Calculated properties

1. BaAg2SnS4 (space group I222): Boltzmann equation in the hybrid HSE06 mean frequency-normalised phonon linewidth at 300 K from HSE06 Boltzmann transport 10.22 %
2. tetragonal La2ZnO4 (space group P4_2/ncm, no. 138), temperature: 300, grain: 20: Boltzmann equation in the hybrid HSE06 mean frequency-normalised phonon linewidth at 300 K from HSE06 Boltzmann transport 24.09 %
3. scheelite-type potassium pertechnetate: Boltzmann equation in the hybrid HSE06 mean frequency-normalised phonon linewidth at 300 K from HSE06 Boltzmann transport 13.03 %
4. La2Zn2O5 (space group Pnma): Boltzmann equation in the hybrid HSE06 mean frequency-normalised phonon linewidth at 300 K from HSE06 Boltzmann transport 10.15 %